First-principles data

At the PBEsol level, the band of the rock of CH3 bonded to O (6 modes per cell) at the reacting site before the step O-Hf(OMe)3* → O-HfH(OMe)2* + H2C=O (earlier: Hf(OMe)4 monomer binds at O-H and loses OMe as MeOH) on α-cristobalite SiO2(101) surface with 4.9 single silanol groups per nm² (cell covering 1.6 square nanometres) (remark: not checked against measurements; rough, from few k-points) shows a sum of the two in-plane components of the infrared intensity per cell of 66 km/mol.